Relaxed structures from a DFT study of Al at the Σ3 (112)[1-10] symmetric tilt grain boundary in bcc W

They can include metastable forms and reference structures, such as a clean host or a free molecule. Learned potentials proposed many of the starting structures, and made any amorphous part.

A periodic cell (1 Al and 119 W atoms), relaxed in r2SCAN with the first 18 atoms held:
120
Lattice="8.9633 0 0 4.4816 8.2333 0 0 0 26.0521" pbc="T T T"
W 4.482 0.479 0
W 8.963 0.479 0
W 4.482 3.223 0
W 8.963 3.223 0
W 4.482 5.967 0
W 8.963 5.967 0
W 2.241 2.288 1.37
W 6.722 2.288 1.37
W 6.722 5.033 1.37
W 11.204 5.033 1.37
W 6.722 7.777 1.37
W 11.204 7.777 1.37
W 2.241 2.288 24.682
W 6.722 2.288 24.682
W 6.722 5.033 24.682
W 11.204 5.033 24.682
W 6.722 7.777 24.682
W 11.204 7.777 24.682
W 4.481 1.383 2.634
W 8.964 1.384 2.635
W 4.482 4.128 2.634
W 8.963 4.128 2.633
W 4.481 6.872 2.633
W 8.964 6.872 2.632
W 2.24 0.455 3.935
W 6.722 0.458 3.932
W 2.241 3.203 3.932
W 6.722 3.201 3.933
W 6.722 5.945 3.932
W 11.204 5.944 3.935
W 4.48 2.293 5.221
W 8.964 2.293 5.221
W 4.484 5.04 5.221
W 8.961 5.039 5.221
W 4.481 7.782 5.221
W 8.963 7.782 5.221
W 2.241 1.385 6.514
W 6.723 1.383 6.52
W 6.722 4.127 6.52
W 11.204 4.121 6.527
W 6.723 6.873 6.519
W 11.205 6.871 6.514
W 4.488 0.474 7.811
W 8.959 0.474 7.811
W 4.477 3.223 7.811
W 8.97 3.223 7.81
W 4.479 5.959 7.811
W 8.968 5.96 7.811
W 2.242 2.282 9.14
W 6.724 2.311 9.099
W 6.723 5.046 9.102
W 11.205 5.068 9.105
W 6.723 7.787 9.082
W 11.205 7.787 9.101
W 4.504 1.39 10.387
W 8.943 1.389 10.388
W 4.482 4.128 10.393
W 8.965 4.129 10.393
W 4.514 6.883 10.413
W 8.932 6.885 10.414
Al 2.243 0.504 11.635
W 6.724 0.473 11.646
W 6.725 3.236 11.665
W 2.243 3.267 11.66
W 6.724 5.937 11.665
W 11.206 5.969 11.662
W 4.464 2.254 13.003
W 8.982 2.254 13.004
W 4.482 5.008 13.039
W 8.964 5.008 13.039
W 4.472 7.743 13.038
W 8.976 7.744 13.038
W 2.242 0.426 14.347
W 6.724 0.432 14.384
W 2.242 3.183 14.393
W 6.724 3.17 14.387
W 6.724 5.922 14.402
W 11.205 5.928 14.398
W 4.481 1.35 15.657
W 8.966 1.349 15.657
W 4.483 4.091 15.656
W 8.965 4.091 15.657
W 4.481 6.837 15.655
W 8.966 6.837 15.655
W 2.242 2.273 16.941
W 6.724 2.274 16.945
W 6.723 7.767 16.936
W 11.205 7.769 16.95
W 6.724 5.02 16.954
W 11.206 5.022 16.955
W 4.483 0.449 18.238
W 8.965 0.449 18.238
W 4.482 3.193 18.24
W 8.966 3.193 18.24
W 4.484 5.938 18.239
W 8.964 5.938 18.239
W 2.241 1.36 19.534
W 6.723 1.362 19.533
W 2.241 4.105 19.533
W 6.723 4.106 19.535
W 6.723 6.852 19.536
W 11.204 6.851 19.537
W 4.481 2.277 20.833
W 8.963 2.276 20.833
W 4.481 5.021 20.834
W 8.963 5.021 20.834
W 4.481 7.765 20.833
W 8.963 7.765 20.832
W 2.24 0.446 22.12
W 6.722 0.446 22.122
W 2.24 3.189 22.121
W 6.722 3.19 22.12
W 6.722 5.934 22.119
W 11.203 5.934 22.12
W 4.481 1.378 23.419
W 8.963 1.377 23.419
W 4.481 4.122 23.419
W 8.963 4.122 23.419
W 4.481 6.867 23.419
W 8.963 6.867 23.419

A periodic cell (1 Al and 119 W atoms), relaxed in r2SCAN with the first 18 atoms held:
120
Lattice="8.9633 0 0 4.4816 8.2333 0 0 0 26.0521" pbc="T T T"
W 4.482 0.479 0
W 8.963 0.479 0
W 4.482 3.223 0
W 8.963 3.223 0
W 4.482 5.967 0
W 8.963 5.967 0
W 2.241 2.288 1.37
W 6.722 2.288 1.37
W 6.722 5.033 1.37
W 11.204 5.033 1.37
W 6.722 7.777 1.37
W 11.204 7.777 1.37
W 2.241 2.288 24.682
W 6.722 2.288 24.682
W 6.722 5.033 24.682
W 11.204 5.033 24.682
W 6.722 7.777 24.682
W 11.204 7.777 24.682
W 4.482 1.378 2.634
W 8.963 1.375 2.636
W 4.482 4.121 2.634
W 8.964 4.124 2.634
W 4.482 6.864 2.634
W 8.964 6.866 2.636
W 2.241 0.447 3.933
W 6.724 0.447 3.932
W 2.241 3.192 3.931
W 6.724 3.192 3.931
W 6.72 5.938 3.931
W 11.208 5.938 3.932
W 4.482 2.277 5.221
W 8.964 2.28 5.212
W 4.482 5.021 5.223
W 8.964 5.015 5.226
W 4.483 7.767 5.224
W 8.964 7.764 5.218
W 2.248 1.364 6.512
W 6.718 1.364 6.512
W 2.238 4.111 6.511
W 6.729 4.112 6.511
W 6.729 6.847 6.513
W 11.2 6.847 6.513
W 4.484 0.437 7.81
W 8.965 0.441 7.781
W 4.484 3.195 7.811
W 8.966 3.174 7.836
W 4.484 5.93 7.812
W 8.966 5.952 7.817
W 2.268 2.285 9.082
W 6.7 2.285 9.082
W 6.726 5.022 9.095
W 11.205 5.021 9.095
W 6.696 7.784 9.115
W 11.235 7.784 9.115
W 4.484 1.343 10.39
Al 8.966 1.35 10.392
W 4.484 4.091 10.402
W 8.965 4.121 10.385
W 4.484 6.806 10.394
W 8.965 6.83 10.394
W 2.216 3.152 11.637
W 6.753 3.15 11.637
W 2.264 0.416 11.676
W 6.705 0.416 11.675
W 6.726 5.918 11.663
W 11.206 5.919 11.663
W 4.485 2.272 13.025
W 8.966 2.274 13.03
W 4.484 4.995 13.018
W 8.966 5.008 13.026
W 4.484 7.756 13.001
W 8.966 7.752 13.019
W 2.243 0.479 14.399
W 6.726 0.48 14.398
W 2.243 3.222 14.391
W 6.725 3.223 14.39
W 6.725 5.965 14.394
W 11.206 5.965 14.394
W 4.484 6.871 15.649
W 4.484 1.378 15.651
W 8.965 1.377 15.655
W 4.484 4.122 15.657
W 8.966 4.122 15.656
W 8.966 6.868 15.659
W 2.243 2.309 16.952
W 6.726 2.309 16.952
W 6.723 5.053 16.951
W 11.208 5.053 16.951
W 6.724 7.798 16.952
W 11.207 7.797 16.952
W 4.484 0.472 18.24
W 8.965 0.472 18.24
W 4.484 3.216 18.24
W 8.966 3.216 18.24
W 4.484 5.961 18.241
W 8.966 5.96 18.242
W 2.242 1.382 19.539
W 6.724 1.383 19.538
W 6.723 4.127 19.537
W 11.206 4.127 19.537
W 6.724 6.871 19.537
W 11.206 6.871 19.537
W 4.482 2.292 20.833
W 8.963 2.293 20.833
W 4.482 5.037 20.833
W 8.964 5.037 20.834
W 4.482 7.781 20.834
W 8.964 7.781 20.834
W 2.241 0.456 22.121
W 6.723 0.457 22.121
W 2.241 3.201 22.122
W 6.722 3.201 22.122
W 6.723 5.945 22.122
W 11.204 5.945 22.122
W 4.482 1.383 23.419
W 8.963 1.384 23.419
W 4.482 4.127 23.419
W 8.964 4.128 23.419
W 4.482 6.872 23.42
W 8.963 6.872 23.419

A periodic cell (1 Al and 119 W atoms), relaxed in r2SCAN with the first 18 atoms held:
120
Lattice="8.9633 0 0 4.4816 8.2333 0 0 0 26.0521" pbc="T T T"
W 4.482 0.479 0
W 8.963 0.479 0
W 4.482 3.223 0
W 8.963 3.223 0
W 4.482 5.967 0
W 8.963 5.967 0
W 2.241 2.288 1.37
W 6.722 2.288 1.37
W 6.722 5.033 1.37
W 11.204 5.033 1.37
W 6.722 7.777 1.37
W 11.204 7.777 1.37
W 2.241 2.288 24.682
W 6.722 2.288 24.682
W 6.722 5.033 24.682
W 11.204 5.033 24.682
W 6.722 7.777 24.682
W 11.204 7.777 24.682
W 4.482 1.379 2.633
W 8.964 1.379 2.634
W 4.482 4.123 2.632
W 8.964 4.124 2.633
W 4.482 6.868 2.633
W 8.963 6.868 2.632
W 2.241 0.449 3.93
W 6.723 0.449 3.93
W 2.242 3.194 3.931
W 6.723 3.194 3.931
W 6.723 5.939 3.93
W 11.205 5.939 3.931
W 4.482 2.282 5.219
W 8.963 2.281 5.218
W 4.482 5.026 5.219
W 8.964 5.027 5.22
W 4.482 7.771 5.219
W 8.964 7.771 5.22
W 2.243 1.37 6.517
W 6.723 1.37 6.517
W 2.242 4.115 6.514
W 6.724 4.115 6.515
W 6.722 6.858 6.515
W 11.208 6.859 6.515
W 4.483 0.455 7.809
W 8.966 0.456 7.808
W 4.484 3.201 7.815
W 8.965 3.202 7.81
W 4.483 5.944 7.814
W 8.965 5.945 7.819
W 2.247 2.288 9.093
W 6.72 2.287 9.093
W 6.727 5.035 9.096
W 11.204 5.035 9.096
W 6.723 7.778 9.102
W 11.206 7.778 9.103
W 4.483 1.355 10.398
W 8.965 1.364 10.389
W 4.484 4.1 10.399
W 8.965 4.089 10.403
W 4.484 6.841 10.393
W 8.965 6.857 10.399
W 2.225 0.455 11.672
W 6.744 0.455 11.672
W 2.247 3.191 11.657
W 6.721 3.19 11.657
W 6.731 5.933 11.656
W 11.201 5.933 11.656
W 4.484 2.249 13.025
Al 8.965 2.219 13.025
W 4.483 5.019 13.025
W 8.965 5.015 13.025
W 4.482 7.688 13.025
W 8.965 7.751 13.025
W 2.224 0.467 14.377
W 6.744 0.468 14.378
W 2.246 3.203 14.393
W 6.721 3.203 14.393
W 6.73 5.946 14.396
W 11.2 5.945 14.396
W 8.965 4.098 15.65
W 4.484 1.364 15.652
W 8.965 1.372 15.662
W 4.484 4.108 15.652
W 4.484 6.849 15.658
W 8.966 6.866 15.652
W 6.724 7.786 16.949
W 11.207 7.786 16.949
W 2.247 2.296 16.958
W 6.72 2.296 16.958
W 6.728 5.043 16.955
W 11.204 5.043 16.954
W 4.483 0.461 18.242
W 8.965 0.463 18.242
W 4.484 3.208 18.236
W 8.965 3.208 18.241
W 4.484 5.951 18.238
W 8.965 5.951 18.233
W 2.243 1.376 19.534
W 6.723 1.376 19.535
W 6.723 4.121 19.537
W 11.204 4.121 19.537
W 6.721 6.864 19.536
W 11.207 6.864 19.537
W 4.482 2.287 20.832
W 8.963 2.286 20.833
W 4.482 5.031 20.833
W 8.963 5.032 20.832
W 4.482 7.775 20.832
W 8.963 7.776 20.831
W 2.241 0.452 22.121
W 6.722 0.452 22.121
W 2.241 3.197 22.12
W 6.722 3.197 22.12
W 6.722 5.942 22.122
W 11.204 5.942 22.121
W 4.482 1.38 23.419
W 8.963 1.381 23.418
W 4.482 4.125 23.419
W 8.963 4.126 23.419
W 4.481 6.87 23.419
W 8.963 6.87 23.42

A slab (1 Al and 119 W atoms), relaxed in r2SCAN with the first 18 atoms held:
120
Lattice="8.9633 0 0 4.4816 8.2333 0 0 0 37.33" pbc="T T F"
W 2.239 2.252 17.942
W 6.721 2.252 17.942
W 6.721 4.997 17.942
W 11.203 4.997 17.942
W 6.721 7.741 17.942
W 11.203 7.741 17.942
W 4.48 0.487 19.323
W 8.961 0.487 19.323
W 4.48 3.231 19.323
W 8.962 3.231 19.323
W 4.48 5.976 19.323
W 8.962 5.976 19.323
W 2.239 2.33 20.679
W 6.721 2.33 20.679
W 6.721 5.074 20.679
W 11.203 5.074 20.679
W 6.721 7.819 20.679
W 11.203 7.819 20.679
W 4.489 2.188 6.504
W 8.971 2.188 6.504
W 4.489 4.932 6.504
W 8.971 4.932 6.504
W 4.489 7.677 6.504
W 8.971 7.677 6.504
W 2.247 0.42 7.602
W 6.729 0.42 7.602
W 2.247 3.164 7.602
W 6.729 3.164 7.602
W 6.729 5.909 7.602
W 11.21 5.909 7.602
W 4.487 1.377 8.912
W 8.969 1.377 8.912
W 4.487 4.121 8.912
W 8.969 4.121 8.912
W 4.487 6.865 8.913
W 8.969 6.865 8.913
W 2.244 2.276 10.196
W 6.726 2.276 10.196
W 6.726 5.02 10.196
W 11.208 5.02 10.196
W 6.726 7.765 10.196
W 11.208 7.765 10.196
W 4.485 0.435 11.521
W 8.966 0.435 11.521
W 4.485 3.18 11.521
W 8.966 3.179 11.521
W 4.485 5.924 11.521
W 8.966 5.924 11.521
W 2.243 1.341 12.796
W 6.724 1.341 12.796
W 2.243 4.085 12.796
W 6.724 4.085 12.797
W 6.724 6.829 12.797
W 11.206 6.829 12.797
W 4.482 2.265 14.096
W 8.964 2.265 14.096
W 4.482 5.009 14.096
W 8.964 5.009 14.096
W 4.483 7.754 14.096
W 8.964 7.754 14.096
W 2.241 0.425 15.376
W 6.723 0.426 15.376
W 2.241 3.17 15.376
W 6.723 3.17 15.376
W 6.723 5.914 15.376
W 11.204 5.915 15.376
W 4.481 1.354 16.685
W 8.963 1.354 16.685
W 4.481 4.099 16.685
W 8.963 4.098 16.685
W 4.481 6.843 16.684
W 8.963 6.843 16.684
W 4.48 1.415 21.954
W 8.963 1.415 21.954
W 4.481 4.161 21.953
W 8.963 4.161 21.953
W 4.48 6.905 21.952
W 8.964 6.905 21.952
W 6.722 0.495 23.247
W 2.24 3.242 23.249
W 6.721 3.237 23.248
W 6.721 5.983 23.245
W 2.24 0.49 23.251
W 11.203 5.983 23.251
W 4.479 2.318 24.533
W 8.964 2.318 24.533
W 4.485 5.064 24.534
W 8.959 5.064 24.534
W 4.481 7.805 24.537
W 8.963 7.806 24.537
W 2.241 1.415 25.808
W 6.723 1.405 25.817
W 6.722 4.153 25.814
W 11.204 4.151 25.825
W 6.722 6.9 25.827
W 11.204 6.898 25.814
W 4.481 0.508 27.132
W 8.964 0.508 27.131
W 4.476 3.252 27.133
W 8.97 3.252 27.132
W 4.477 5.994 27.139
W 8.968 5.994 27.139
W 2.242 2.322 28.442
W 6.724 2.34 28.411
W 6.724 5.075 28.417
W 11.204 5.115 28.434
W 6.724 7.825 28.368
W 11.205 7.835 28.425
W 4.498 1.427 29.728
W 8.952 1.426 29.728
W 4.465 4.141 29.728
W 8.983 4.143 29.728
W 4.532 6.91 29.746
W 8.915 6.911 29.748
W 6.726 0.406 30.832
W 6.725 3.112 30.826
W 2.243 3.184 30.815
W 6.723 5.81 30.802
W 11.206 5.954 30.823
Al 2.243 0.394 30.933

A slab (1 Al and 120 W atoms), relaxed in r2SCAN with the first 18 atoms held:
121
Lattice="8.9633 0 0 4.4816 8.2333 0 0 0 37.33" pbc="T T F"
W 2.239 2.252 17.942
W 6.721 2.252 17.942
W 6.721 4.997 17.942
W 11.203 4.997 17.942
W 6.721 7.741 17.942
W 11.203 7.741 17.942
W 4.48 0.487 19.323
W 8.961 0.487 19.323
W 4.48 3.231 19.323
W 8.962 3.231 19.323
W 4.48 5.976 19.323
W 8.962 5.976 19.323
W 2.239 2.33 20.679
W 6.721 2.33 20.679
W 6.721 5.074 20.679
W 11.203 5.074 20.679
W 6.721 7.819 20.679
W 11.203 7.819 20.679
W 4.489 2.188 6.504
W 8.971 2.188 6.504
W 4.489 4.932 6.504
W 8.971 4.932 6.504
W 4.489 7.676 6.504
W 8.971 7.676 6.504
W 2.247 0.42 7.601
W 6.729 0.42 7.601
W 2.247 3.164 7.601
W 6.729 3.164 7.601
W 6.729 5.909 7.601
W 11.211 5.909 7.601
W 4.487 1.377 8.912
W 8.969 1.377 8.912
W 4.487 4.121 8.912
W 8.969 4.121 8.912
W 4.487 6.865 8.912
W 8.969 6.865 8.912
W 2.244 2.276 10.196
W 6.726 2.276 10.196
W 6.726 5.02 10.196
W 11.208 5.02 10.196
W 6.726 7.765 10.196
W 11.208 7.765 10.196
W 4.485 0.435 11.521
W 8.966 0.435 11.521
W 4.485 3.18 11.521
W 8.966 3.18 11.521
W 4.485 5.924 11.521
W 8.966 5.924 11.521
W 2.243 1.341 12.796
W 6.724 1.341 12.796
W 2.243 4.085 12.796
W 6.724 4.085 12.796
W 6.724 6.83 12.796
W 11.206 6.83 12.796
W 4.482 2.265 14.095
W 8.964 2.265 14.095
W 4.482 5.009 14.095
W 8.964 5.009 14.096
W 4.482 7.754 14.095
W 8.964 7.754 14.095
W 2.241 0.426 15.376
W 6.723 0.426 15.375
W 2.241 3.17 15.376
W 6.723 3.17 15.376
W 6.723 5.915 15.376
W 11.204 5.914 15.376
W 4.481 1.354 16.685
W 8.963 1.354 16.684
W 4.481 4.098 16.684
W 8.963 4.098 16.685
W 4.481 6.843 16.684
W 8.963 6.843 16.684
W 4.481 1.415 21.954
W 8.962 1.415 21.952
W 4.481 4.159 21.953
W 8.962 4.159 21.954
W 4.481 6.903 21.953
W 8.963 6.905 21.953
W 2.239 0.493 23.249
W 6.722 0.493 23.25
W 2.239 3.239 23.248
W 6.721 3.239 23.249
W 6.721 5.982 23.246
W 11.202 5.982 23.245
W 4.48 2.315 24.536
W 8.962 2.318 24.537
W 4.48 5.06 24.537
W 8.962 5.063 24.537
W 4.48 7.804 24.531
W 8.962 7.805 24.538
W 2.242 1.413 25.816
W 6.72 1.413 25.816
W 6.724 4.157 25.817
W 11.201 4.157 25.817
W 6.728 6.901 25.822
W 11.198 6.901 25.822
W 4.481 0.505 27.149
W 8.964 0.495 27.115
W 4.481 3.245 27.143
W 8.963 3.255 27.131
W 4.481 5.989 27.134
W 8.963 5.993 27.147
W 2.244 2.352 28.417
W 6.719 2.351 28.416
W 6.724 5.096 28.424
W 11.203 5.096 28.424
W 6.731 7.832 28.414
W 11.195 7.832 28.413
W 8.963 1.348 29.639
W 4.484 4.14 29.736
W 4.482 6.86 29.711
W 4.482 1.384 29.766
W 8.963 4.149 29.774
W 8.963 6.895 29.752
W 6.702 5.928 30.839
W 11.226 5.928 30.837
W 2.181 0.454 30.861
W 6.785 0.453 30.861
W 2.247 3.176 30.854
W 6.718 3.173 30.855
Al 8.967 2.316 32.075
